Computed values

Task: estimate the r²SCAN+rVV10 result for the reaction Al-O + H2O → Al-OH + H-O of one molecule with one Al-O bond in non-crystalline HfAl2O5 (at one 1.73 Å bond picked for a low transition state and for a low product, with the attacked Al bonded to 4 O, and the leaving O to 3 Al at angles of 116° and 125° to the bond, in the product) (remark: a learned potential made the glass; other bonds change too; the molecule falls apart with next to no barrier; the attacked bond doesn't fully break).
Answer: internuclear distance r between the attacked aluminum and the leaving oxygen 1.82 Å, Al–O distance (attacked atom to the molecule's O) 1.82 Å, internuclear distance r from the transferred H to the O of the attacking molecule 2.57 Å and O···H distance (leaving atom to transferred atom) 0.97 Å